We ran CCSD(T)//PBE0-D3(BJ) on the gas-phase reaction AlMe2(NiPr2) → AlMe2(NHiPr) + propene (remark: not checked against measurements) and found that its ΔH$_{rxn}$ at 298 K is 56.7 kJ mol⁻¹.
When an O atom (bonded to 2 Ga and 2 Zn; 2.76 Å from the defect) at an O vacancy holding one H (charge +1; as H on metal; the missing O was bonded to 1 In and 2 Ga; nearest metals Ga at 1.8 Å, In at 2.1 Å, Ga at 2.8 Å, Ga at 3.2 Å and Ga at 3.2 Å) in amorphous phase of In-Ga-Zn-O with 1:3:2 cation stoichiometry is calculated with r²SCAN (remark: not checked against measurements; a learned potential made the glass; without the cell's charged background, about 0.2 eV higher per unit of positive charge; with the core hole its sign may differ), the initial-state ΔBE(O 1s) vs. the O mean in the defect-free film is 0.57 eV and the change in the atom's initial-state O 1s binding energy on introducing the defect is -0.01 eV.
When an O atom (bonded to 1 In, 1 Ga and 2 Zn; 3.98 Å from the defect) at an O vacancy holding one H (charge +1; as H on metal; the missing O was bonded to 1 In, 2 Ga and 1 Zn; nearest metals Zn at 2.0 Å, Ga at 2.2 Å, In at 2.3 Å, Zn at 3.3 Å and Ga at 3.4 Å) in glassy InGaZnO$_4$ is calculated with LAK on r2SCAN geometries (remark: such values missed their lab check; a learned potential made the glass; includes a lasting rearrangement of the glass; the sign means little, as η is near 1), the ¹⁷O C_Q is 1.14 MHz.
We ran transition-state theory on optB88-vdW//r2SCAN+rVV10 on the reaction O-H* + Hf(MeCp)2Me(OMe) → O-Hf(MeCp)2(OMe)* + CH4 (Hf(MeCp)2Me(OMe) = methoxo(methyl)bis(methylcyclopentadienyl)hafnium) at a full inhibitor layer of (dimethylamino)trimethylsilane (bound by SiMe3(NMe2) + H* → SiC3H9* + C2H7N; 2.5 per nm²), less one molecule per cell, on a-HfO$_2$ with a surface OH coverage of 6.7 per nm² (1.19 nm² cell, gas at 10 Pa) (remark: not checked against measurements; a spectator ligand has slipped on or left its metal; an unconfirmed saddle; one patch of a glass that a learned potential made; the separated products may be too high; with estimated vibrations) and found that its base-10 logarithm of the per-site net rate in s⁻¹ at 150 °C, assuming no competing reactions is -6.5, its base-10 logarithm of the per-site net rate in s⁻¹ at 250 °C, assuming no competing reactions is -5.3 and its base-10 logarithm of the per-site net rate in s⁻¹ at 350 °C, assuming no competing reactions is -5.1.
When the decomposition of adsorbed Al(CH$_3$CH(CH$_2$)CH$_3$)2Br to adsorbed Al(CH$_3$CH(CH$_2$)CH$_3$)2 and adsorbed Br on γ-TiAl(110) with Al termination is calculated with harmonic transition-state theory on optB88-vdW//rev-vdW-DF2 (remark: the same calculation in rev-vdW-DF2 missed its lab check on barriers), the log₁₀ of the forward rate constant k$_f$ (s⁻¹) at 200 °C is 11.1, the log₁₀ of the forward rate constant k$_f$ (s⁻¹) at 300 °C is 11.3, the log₁₀ of the forward rate constant k$_f$ (s⁻¹) at 400 °C is 11.5, the 300 °C reverse rate constant per site at unit coverages, log10(k/s⁻¹) is 11.3 and the log10 of the reactive uptake coefficient per gas-surface collision at T = 300 °C is 0.0.
When a surface Ru atom (bonded to 6 Al and 4 Ru, and to N of the adsorbate; 0.2 Å above the adsorbate-free surface's top heavy atom; one of 2 alike) beside intact adsorbed Zr(NMe2)4 on clean (110)-oriented RuAl surface (coverage 1.00 per nm²) is calculated with r2SCAN+rVV10, the minimum Ru–Al bond length is 2.58 Å, the longest Ru–Al bond is 2.74 Å, the shortest Ru–Ru bond is 2.90 Å, the largest bonded Ru–Ru distance is 3.14 Å and the substrate–adsorbate bond distance d(Ru–N) is 2.21 Å.
When an O atom (neighbours In at 2.06 Å (which has 4 O), In at 2.06 Å (4 O), In at 2.39 Å (6 O); 3.32 Å from the defect) at interstitial H (charge -1; as H on metal; nearest metals Ga at 1.8 Å, In at 1.8 Å, In at 2.9 Å, Ga at 3.0 Å and Ga at 3.3 Å) in amorphous In-Ga oxide (In:Ga = 2:1) is calculated with r2SCAN ΔSCF (remark: not checked against measurements; a learned potential made the glass; usually not the lowest form at this charge; without the cell's charged background, about 0.2 eV higher per unit of positive charge), the XPS chemical shift ΔE$_b$ of the O 1s level relative to its mean in the defect-free film is -0.51 eV.
When SiH2(NHtBu)2 adsorbed on 4H-SiC(0001), with one OH on each top Si atom (coverage 0.56 per nm², intact) is calculated with HSE06-D3//r2SCAN+rVV10 (remark: not checked against measurements; an idealized termination), the binding energy to the surface (negative if bound) is -0.71 eV.
When a surface O atom (bonded to H, and to C of the adsorbate; accepting an H bond from O, donating an H bond to O; 1.0 Å above the adsorbate-free surface's top heavy atom) beside reacted C2H2 (turned into C2H3O (with OH from the slab, on Si)) on (101) surface of α-cristobalite SiO$_2$ with a single-silanol density of 4.9 nm⁻² (coverage 0.61 per nm²) is calculated with r2SCAN on r2SCAN+rVV10 geometries (remark: other products may be lower), the ground-state Bader charge of O is -1.24 e and the net Bader charge of the core-ionized oxygen atom, core-hole charge included is -0.76 e.
When Ru at the Σ9 symmetric tilt boundary with GB plane (221) and tilt axis [1$\bar{1}$0] in bcc Mo (most stable interstitial site, one solute atom per 0.89 nm²) is calculated with r²SCAN (remark: this method missed its lab check), the dopant or impurity segregation energy, bulk Mo substitutional site as zero (negative if trapped) is -0.67 eV.
When the aqueous conversion of [MoO2(C7H5O3)(OH)(H2O)] (distorted octahedral, singlet, ligand bound by 1 carboxyl O and 1 phenolic O, protonated at carboxyl O) to [MoO2(C7H5O3)(OH)] (trigonal bipyramidal, singlet, ligand bound by 1 carboxyl O and 1 phenolic O, protonated at carboxyl O) (balanced by liquid water; ligand, in any protonation state: salicylate) is calculated with LC-ωPBE-D3(BJ)/SMD//B3LYP-D4 with no outer waters (remark: not checked against measurements), the ΔG°(25 °C) is 1.2 kJ mol⁻¹.
We ran r2SCAN-D4//ωB97X-D3(BJ) on Br⁻ production by DEA to gas-phase NHBr$_2$ with NHBr as the neutral fragment (remark: not checked against measurements) and found that its E$_{th}$ (thermochemical, 0 K) is -1.79 eV.
We ran r2SCAN+rVV10 on the band of the bend of OH bonded to Si (mixed with the motion of the slab's own bonds; 4 modes per cell) on Si(100)-(2×1), with one OH and one H on each dimer, and every OH on the same side of the row (1.2 nm² cell) and found that its intensity-weighted band center in the harmonic approximation is 915 1/cm and its harmonic frequency of the deuterated isotopologue (D replacing H) is 669 1/cm.
We ran RPBE on r2SCAN+rVV10 geometries on a w-Al$_{0.67}$Sc$_{0.33}$N(0001) capacitor (Pt(111) electrodes, shorted, V = 0) (16 cation planes thick, ordered alloy with zigzag chains of the rarer cation, fcc Pt strained to fit the film, abrupt single-domain model) (remark: not checked against measurements) and found that its internal electric field along the film normal (positive along the polarization) is 0.8 MV/cm.
We ran HSE06 on r2SCAN+rVV10 geometries on a slab model of the tetragonal ZrO$_2$ (101) surface (P42/nmc, free-standing, 3 cation layers) (indexed on a 3.6 × 3.6 × 5.2 Å cell, with 4 × (O replaced by 2 F) on each face per 45 Å² cell) (remark: not checked against measurements; it may have no barrier to the lower form; only metastable; the k-mesh can miss a band edge) and found that its EA (bulk band edge, mean of both faces) is 5.49 eV.
When IrO(CH$_2$CHCHCH$_2$)(a) → Ir(CH$_2$CHCHCH$_2$)(a) + O(a) on the Ir(211) facet is calculated with optB88-vdW//rev-vdW-DF2 (remark: the same calculation in rev-vdW-DF2 missed its lab check; the barrier may be far too high, as the path may not begin at the reactant's lowest pose), the activation energy from the adsorbed reactant is 0.65 eV.